half-Heusler BiRhZr (-2% equibiaxial strain in (001)) was studied in optB88-vdW, where its atomic volume equals 21.8 Å3/atom. Within vdW-DF, cubic AuIr4Lu (space group F-43m, No. 216) is found to have a N(E) within ~0.2 eV of E_F of 1.093 states/eV per atom. cubic CoCuGaSc (space group F-43m, No. 216) was studied in DFT-PBEsol, where its lowest Γ-point phonon frequency excluding acoustic modes (imaginary reported as negative) equals 125.9 1/cm, its e-ph coupling constant equals 0.502 and its mean free path l_e of conduction electrons at room temperature equals 3.401 nm. Within AM05, orthorhombic Fe3Ga2InIr3Ti3 (space group Imm2, No. 44) is found to have a calculated energy gap of 0.00 eV.